At the r2SCAN meta-GGA level, orthorhombic V2O5 (vanadia) in Pnma, orthorhombic shows a density of 3.51 g/cm³ and a cohesive energy of 5.80 eV/atom. As measured, V2O5 (Pmmn) has a density of 3.335 g/cm³ and a cohesive energy of 5.68 eV per atom (atomization enthalpy at 298 K, from measured heats, thermochemical cycle).

According to r2SCAN meta-GGA, orthorhombic Pt6PdNi3B in Cmcm, orthorhombic has a bulk modulus of 215 GPa.

At the r²SCANh level, triclinic Ti7AcRb32O31F in P1, triclinic shows a density of 4.03 g/cm³ and an energy above competing phases of 18 meV/atom.

According to r2SCAN meta-GGA, orthorhombic V2CuO5 in Pnma, orthorhombic has a density of 4.38 g/cm³, an energy above competing phases of 17 meV/atom and a cohesive energy of 5.61 eV/atom.

At the r2SCAN meta-GGA level, rhombohedral Ni2Zr4KP3Te2 in R-3m, rhombohedral shows a net moment of 0.00 μB per atom.

At the r²SCAN+rVV10 level, a rhombohedral PbCaS2(10-14) slab in R-3m, rhombohedral shows a surface energy of 0.49 J/m².

At the r2SCAN meta-GGA level, tetragonal PbTb2O in P4/nmm, tetragonal shows a density of 9.94 g/cm³, an energy above competing phases of 8 meV/atom and a states at Fermi level of 0.20 per eV per atom.

According to r²SCAN+rVV10, the (10-12) surface of SiBCP in P3m1 (remark: may be polar) has a surface energy of 2.57 J/m².

According to DFT (PBEsol), a tetragonal Al5Pd2(001) slab in I4/mmm, tetragonal has a surface energy of 1.17 J/m².

According to r2SCAN meta-GGA, tetragonal TaGe2 (tantalum digermanide) in I4/mmm, tetragonal has a bulk modulus of 162 GPa.

At the r2SCAN meta-GGA level, rhombohedral Re4Zn3Si5O6N10 in R3m, rhombohedral (spin-paired calculation) shows a bulk modulus of 281 GPa.

At the r2SCAN meta-GGA level, BaNi5Ga3 in P-6m2 shows a surface energy of the lowest termination of the easiest face of 0.46 J/m² and a work function of the lowest termination of the easiest face of 2.90 eV.

At the r2SCAN meta-GGA level, trigonal Cr6InTe8 in P-3m1, trigonal shows a shear modulus of 24 GPa and a Young's modulus of 63 GPa.

According to r2SCAN meta-GGA, monoclinic Sn9As6OS2 in Cm, monoclinic has an energy of formation of -0.21 eV per atom.

According to r²SCAN+rVV10, an orthorhombic BiSeS(001) slab in Cmc21, orthorhombic has a surface energy of 0.27 J/m².

At the r²SCAN+rVV10 level, RbNaCa2I6 in C2/m shows a bulk modulus of 13 GPa.